C11H10Cu2I2N2S in P-1 by r2SCAN+rVV10 => elastic constant (C11) 61.7 GPa, elastic constant (C12) 11.7 GPa, elastic constant (C13) 15.0 GPa, elastic constant (C22) 23.3 GPa, elastic constant (C23) 10.8 GPa, elastic constant (C33) 22.3 GPa
TiIrCuZn in I-4m2 by r2SCAN => resistivity times mean free path along worst axis 21.8 ×10⁻¹⁶ Ω m²